Calculated properties

Co at the Σ3 (112)[1-10] symmetric tilt grain boundary in fcc Ir, substituting for Ir, 2.76 solute atoms per nm² by LDA + Landauer transport (remark: the same calculation in r2SCAN missed its lab check on pure metals' clean boundaries; the functionals differ widely on the added resistance; what a magnetic solute adds depends strongly on the functional; the functionals differ on the solute's moment; may not be converged) => solute-induced increase in specific grain boundary resistance 0.042 fΩ m², specific resistance 0.599 fΩ m², mean electron reflection probability 54.8 %, Landauer conductance per unit area 0.9146 ×10¹⁵ S/m²
H solute at the fcc Cu Σ5 (001) twist boundary, interstitial, 3.13 solute atoms per nm² by r2SCAN + Landauer transport (remark: this method missed its lab check on pure metals' clean boundaries; may not be converged) => solute-induced increase in specific grain boundary resistance 0.079 fΩ m²
F solute at the Σ9 (114)[1$\bar{1}$0] STGB in bcc W, interstitial, 2.35 solute atoms per nm² by LAK + Landauer transport (remark: the same calculation in r2SCAN missed its lab check on pure metals' clean boundaries; the functionals differ widely on the added resistance; may not be converged) => solute-induced increase in specific grain boundary resistance 0.57 fΩ m², specific resistance 2.11 fΩ m², mean electron reflection probability 61.8 %, Landauer conductance per unit area 0.2923 ×10¹⁵ S/m²